Calculations on the cyclo-CCHCHCHCH adsorption structure on Ru(10-11) with r2SCAN+rVV10//rev-vdW-DF2 (remark: the same calculation in rev-vdW-DF2 missed its lab check) yield a formation energy (against CH4(g) and H2(g)) of 4.46 eV.